HSE06 ΔSCF on r2SCAN+rVV10 geometries run on hydrogen-passivated Ge(100)-2×1 surface with a single H on every dimer atom, Cl atom (in Cl5Si2; bonded to Si; one of 5 alike) of the adsorbed product of the step Ge-H* + Si2Cl6 → Ge-Si(SiCl3)Cl2* + HCl (SiCl3 = trichlorosilyl), coverage 0.78 per nm² (remark: not checked against measurements; the product may have lower forms) finished: Cl 2p3/2 core-electron binding energy shift (ΔCEBE) relative to Cl bound to Si in an isolated Si₂Cl₆ molecule = -1.56 eV